La2MgGa3Al4 (space group P-4m2) by r2SCAN => mean Bader atomic volume of lanthanum 24.1 Å^3, mean Bader atomic volume of magnesium 6.9 Å^3, mean Bader atomic volume of gallium 28.3 Å^3, mean Bader atomic volume of aluminum 17.8 Å^3
Ta$_3$Nb$_3$B$_4$ (space group Amm2) by r2SCAN => rigidity modulus 188 GPa, E 455 GPa, Poisson's ratio ν 0.21, mass per unit volume 11.4 g/cm^3, bulk modulus (K) 259 GPa, universal anisotropy 0.05
Ca$_3$Ir$_2$Ge$_3$ (space group Cmcm) by r2SCAN => plasma frequency ω$_p$ 3.01 eV, √⟨v_F²⟩ 3.79 ×10⁵ m/s, electrical resistivity times electron MFP 22.5 ×10⁻¹⁶ Ω m², min. plasma freq. 1.53 eV, ω$_p$,max 4.27 eV, electrical resistivity times electron mean free path (ρ·λ) for transport along the best axis 11.9 ×10⁻¹⁶ Ω m²
Rh$_2$IrAl$_3$ (space group P4/mmm) by r2SCAN => average partial charge on rhodium by Bader partitioning -2.05 e, average partial charge on iridium by Bader partitioning -2.40 e, average partial charge on aluminum by Bader partitioning 2.17 e